r2SCAN gives Al2Au3Ag2 (C2/m, No. 12) a 4d-projected electron count per Ag site in the occupied bands of 9.8, an occupied Ag 4d band centre relative to EF of -5.10 eV, a 5d-projected electron count per Au site in the occupied bands of 9.7, an occupied Au 5d band centre relative to EF of -5.26 eV, a 3p-projected electron count per Al site in the occupied bands of 2.6 and an occupied Al 3p band centre relative to EF of -4.10 eV.
r2SCAN gives Zr4ScP5 (I4/mmm, No. 139) a 3d-projected electron count per Sc site in the occupied bands of 1.9, an occupied Sc 3d band centre relative to EF of -3.27 eV, a 4d-projected electron count per Zr site in the occupied bands of 3.1, a 3p-projected electron count per P site in the occupied bands of 3.9 and an occupied P 3p band centre relative to EF of -3.98 eV.
r2SCAN+rVV10 predicts that Nb2CBi2 (R-3m, No. 166) has a 4d-projected electron count per Nb site in the occupied bands of 4.1, an occupied Nb 4d band centre relative to EF of -3.06 eV, a 2p-projected electron count per C site in the occupied bands of 3.2, an occupied C 2p band centre relative to EF of -4.59 eV, a 6s-projected electron count per Bi site in the occupied bands of 1.8 and an occupied Bi 6s band centre relative to EF of -10.87 eV.
r2SCAN+rVV10 predicts that TiPu2Tl3Se6 (C2/m, No. 12) has a 3d-projected electron count per Ti site in the occupied bands of 2.6, a barycentre of the filled part of the Ti 3d band referenced to the valence band edge Ev of -2.11 eV, a 4p-projected electron count per Se site in the occupied bands of 4.5 and a barycentre of the filled part of the Se 4p band referenced to the valence band edge Ev of -2.94 eV.
r2SCAN gives ZnPtRhNi (F-43m, No. 216) a 3d-projected electron count per Zn site in the occupied bands of 10 and an occupied Zn 3d band centre relative to EF of -7.25 eV.
r2SCAN predicts that InPd3Sr2Ge4 (P-4m2, No. 115) has a 4d-projected electron count per Pd site in the occupied bands of 9.3, an occupied Pd 4d band centre relative to EF of -3.36 eV, a 5s-projected electron count per In site in the occupied bands of 1.1, an occupied In 5s band centre relative to EF of -6.35 eV, a 5p-projected electron count per In site in the occupied bands of 2.1 and an occupied In 5p band centre relative to EF of -3.98 eV.
r2SCAN predicts that Rh3YSiB (P-6m2, No. 187) has a 2p-projected electron count per B site in the occupied bands of 2.4 and an occupied B 2p band centre relative to EF of -4.07 eV.
r2SCAN predicts that NaSbP2O8 (C2/m, No. 12) has a 2p-projected electron count per O site in the occupied bands of 5.0 and a barycentre of the filled part of the O 2p band referenced to the valence band edge Ev of -3.21 eV.
r2SCAN predicts that Co2Sc5Sb (I4/mcm, No. 140) has a 3d-projected electron count per Sc site in the occupied bands of 1.9, an occupied Sc 3d band centre relative to EF of -1.61 eV, a 3d-projected electron count per Co site in the occupied bands of 7.9, an occupied Co 3d band centre relative to EF of -1.95 eV, a 5s-projected electron count per Sb site in the occupied bands of 1.6 and an occupied Sb 5s band centre relative to EF of -10.15 eV.
r2SCAN gives Nd2TeO6 (P212121, No. 19) a 5d-projected electron count per Nd site in the occupied bands of 1.1, a barycentre of the filled part of the Nd 5d band referenced to the valence band edge Ev of -2.29 eV, a 5s-projected electron count per Te site in the occupied bands of 0.7, a barycentre of the filled part of the Te 5s band referenced to the valence band edge Ev of -8.63 eV, a 5p-projected electron count per Te site in the occupied bands of 1.2 and a barycentre of the filled part of the Te 5p band referenced to the valence band edge Ev of -4.76 eV.
r2SCAN+rVV10 gives copper germanium telluride (Cu2GeTe3) (Cc, No. 9) a 3d-projected electron count per Cu site in the occupied bands of 9.8, an occupied Cu 3d band centre relative to EF of -2.79 eV, a 4s-projected electron count per Ge site in the occupied bands of 1.5, an occupied Ge 4s band centre relative to EF of -9.74 eV, a 4p-projected electron count per Ge site in the occupied bands of 2.4 and a 5s-projected electron count per Te site in the occupied bands of 1.8.
r2SCAN gives SrSi23 (Pm-3n, No. 223) a 3p-projected electron count per Si site in the occupied bands of 2.8 and an occupied Si 3p band centre relative to EF of -4.53 eV.